DFT results

ordered MoTe1.5S0.5 (#8), free-standing 2D crystal, 1-layer slab
functional: DFT (LDA)
remark: doubtful
electron affinity: 4.4 eV

SnF4 (stannic fluoride) (#139), free-standing 2D crystal, 1-layer slab
functional: HSE06@PBE
electron affinity: 6.1 eV

magnesium tin arsenide (Mg2Sn2As3) (#160), (11-20) surface, 8.1 Å thick film
functional: DFT-PBE
electron affinity: 3.7 eV

Hf3 S3 Se1 Te2, free-standing 2D crystal
functional: DFT-PBEsol
electron affinity: 4.8 eV